First-principles data

SnSSe, freestanding sheet by PBEsol => formation energy -0.38 eV per atom
Al3NiPtCu [#38] by PET-OMat-S (machine-learned potential) => formation energy -0.61 eV per atom
TiSn2S6, sheet by PET-OMAD-S (machine-learned potential) => formation energy -0.69 eV per atom
CaCs2H2Cl2 [#123] by r2SCAN+D3(BJ) => formation energy -1.50 eV per atom
AgBeN [P21/c] by PBE+D4 (remark: doubtful: it includes the strain energy of another functional's geometry) => formation energy -0.23 eV per atom
KCo2In9 [P6/mmm] by LDA => formation energy -0.12 eV per atom
InScO3 [#148] by PBEsol => formation energy -2.56 eV per atom
Mg3Cs2N2Se [#191] by LDA (remark: doubtful: it includes the strain energy of another functional's geometry) => formation energy -0.43 eV per atom
PbSn3In4 [#121] by PBEsol => formation energy 0.04 eV per atom
LaNbO4 (lanthanum niobate) [#65] by PBE (remark: doubtful: it includes the strain energy of another functional's geometry) => formation energy -2.83 eV per atom
Ni4GdP2 [#136] by PBE+U => formation energy -0.80 eV per atom
half-Heusler PtScSb [#216] by LDA => formation energy -1.17 eV per atom
NbScBa2O6 [#123] by PBEsol => formation energy -3.18 eV per atom
AlGaN2 [#156] by SCAN (remark: doubtful: it includes the strain energy of another functional's geometry) => formation energy -1.16 eV per atom
CuRu [#65] by LDA => formation energy 0.43 eV per atom
SbTaCl8 [P2] by PET-OMAD-S+D3(BJ) (machine-learned potential) => formation energy -1.22 eV per atom
Ag2AuSb3 [#38] by LDA => formation energy 0.16 eV per atom
Ag2BaS2 [#164] by SevenNet-l3i5 (machine-learned potential) => formation energy -0.88 eV per atom
SnIn2Cd3O8 [#8] by SevenNet-l3i5+D3(BJ) (machine-learned potential) => formation energy -1.35 eV per atom
Cd3Mg3Sb4 [#111] by LDA (remark: doubtful: it includes the strain energy of another functional's geometry) => formation energy -0.04 eV per atom
SnPdIn2 [#156] by PBE => formation energy -0.15 eV per atom
TiSiC2 [P3m1] by PET-OMAD-S (machine-learned potential) => formation energy -0.11 eV per atom
Nb3Mg [#221] by r²SCAN (remark: doubtful: it includes the strain energy of another functional's geometry) => formation energy 0.28 eV per atom
Mn3CuN [P-4m2] by PBE (remark: doubtful) => formation energy -0.13 eV per atom
Mo4SSe3Te4 [Pm] by r2SCAN+rVV10 => formation energy -0.52 eV per atom
GeSSe [#156] by LDA (remark: doubtful: it includes the strain energy of another functional's geometry) => formation energy -0.22 eV per atom
BeCl2 (beryllium chloride) [#164] by r2SCAN+D3(BJ) => formation energy -1.39 eV per atom; vs measured: BeCl2 (phase not stated): formation enthalpy -490.4 kJ/mol (298.15 K)
V2HfSi6 [#21] by PBEsol => formation energy -0.54 eV per atom
AlB5N6 [#38] by LDA (remark: doubtful: it includes the strain energy of another functional's geometry) => formation energy -1.44 eV per atom
PbCd3S4 [#65] by PET-OMat-S (machine-learned potential) => formation energy -0.50 eV per atom
AlTiO3 [#155] by SCAN (remark: doubtful: it includes the strain energy of another functional's geometry) => formation energy -3.24 eV per atom
Ti5S2Se8 [#164] by PBE+D3(BJ) => formation energy -1.19 eV per atom